At the PBEsol on HSE06 geometries level, the manganese-magnesium pair (Mn(Ga)–Mg(Ga)) in wurtzite GaN (charge 0, spin 3/2, about Cs symmetry, nucleus: Ga with 4 N at 1.93 to 2.01 Å, 3.18 Å from the atom with the most spin) (remark: the isotropic part lacks core polarization) shows an isotropic ⁶⁹Ga hyperfine coupling a of 17.7 MHz and an axial ⁶⁹Ga hyperfine coupling b (A∥ = a + 2b) of 1.05 MHz.